Calculations on GaNi2Pd in P4/mmm, No. 123 with TM yield an E_f of -0.4 eV/atom.

Calculations on Sr2Ir in Fm-3m with r2SCAN yield an E_f of -0.1 eV/atom.